crystal & case & functional & remark & result \\
\hline
regular As-As bond near the Al2O3/As-terminated In0.5Ga0.5As(001) interface & 1.2 Å into the In0.5Ga0.5As from interface 2, the lower As-terminated (001) face of In0.5Ga0.5As against Al2O3, total charge 0, reaction: among the atoms of As-As + HF, a step that breaks As-H, As-As and Al-F and forms As-As, As-H, Al-O, Al-F, O-Al and Al-F & RPBE & one path at one site in one model; not checked against measurements & EIS relative to neutral site + HF(g) -0.22 eV; final-state energy relative to the isolated neutral site and gas-phase HF -1.03 eV \\
V_O near the interface of SiO2 on Si0.5Ge0.5(001), Si0.5Ge0.5 lattice-matched in plane to Si & 5.7 Å into the amorphous SiO2 from interface 1, total charge 0, reaction: Si-Si + HF → Si-F + H-Si & HISS & one path at one site in one model; the reactants have a lower arrangement; not checked against measurements & EIS relative to neutral site + HF(g) 0.11 eV \\